formula  space group  system  method  remark  ΔE$_{sub}$ [eV]
anti-ThCr2Si2-type La$_2$BiO$_2$  -  Se incorporated on the O sublattice, 1 in 10  r²SCAN+rVV10  -  5.48
D019 MoIr$_3$  -  Lu incorporated on the Mo sublattice, 1 in 6  rMS-RPBEl  -  -0.62
chalcopyrite copper aluminum disulfide  I$\bar{4}$2d  Pb incorporated on the Al sublattice, 1 in 8  DFT-HSE06  doubtful: it includes the strain energy of another functional's geometry  3.60
Ta$_3$Mo$_8$  C2/m  W incorporated on the Ta sublattice (site 2 of 2), 1 in 9  PET-OMAD-S (machine-learned potential)  -  0.42
kutnohorite CaMnC$_2$O$_6$  -  Bi incorporated on the Ca sublattice, 1 in 4  DFT-r2SCAN  -  7.71
SrCa2ZnO4  Cmcm  Hg substituting for Zn, 1 in 4  r²SCAN+SOC  -  3.30
Al  P31m  Hg substituting for Al (site 1 of 4), 1 in 54  DFT-HSE06  -  0.50
Pt4S3Se3Te2  P1  Ga substituting for Pt (next to 5 S and 1 Se), 1 in 8  mBEEF  doubtful: it includes the strain energy of another functional's geometry  -0.43